{"compound": "h-BN", "space_group": "No. 194", "system": "point defect V_B, total spin moment of 1 μB in the -2 charge state and 0 μB in the -3 charge state, with a metastable structure in the -2 charge state", "method": "HISS", "remark": "an unsure charge correction; this method missed its lab check", "E(2-/3-) - E_VBM [eV]": 4.82, "E_CBM - E(2-/3-) [eV]": 1.44}